PBEsol run on LuSeF (Cmcm) finished: Γ-point frequency of the computational cell's topmost phonon branch = 486.3 cm-1
r²SCAN run on Sr2PtZnN (P4/mmm), with the lattice vectors of Sr2NiZnN (remark: doubtful) finished: average DOS within approximately ±0.2 eV of the Fermi level = 0.586 states/eV per atom
vdW-DF3-opt1 run on Ag2LiInBr2Cl4 (P1) (remark: doubtful: it includes the strain energy of another functional's geometry) finished: formation enthalpy = -1.08 eV/atom
HSE06 run on BaMgAu2 (R-3m) finished: average DOS within approximately ±0.2 eV of the Fermi level = 0.429 states/eV per atom, mean carrier speed at the Fermi energy = 7.144 10⁵ m/s
vdW-DF-cx run on tetragonal Mo2N finished: average DOS within approximately ±0.2 eV of the Fermi level = 0.698 states/eV per atom
evGW@r2SCAN run on Ca6Se3O2 (C2/m), (001) biaxial strain, ε = -0.5% finished: theoretical lowest direct bandgap = 2.009 eV
r²SCAN run on In4P3As (P3m1) finished: volume = 26.4 A^3/atom
HSE06 run on NaMoIn2F6 (Fm-3m) finished: formation enthalpy = -2.26 eV/atom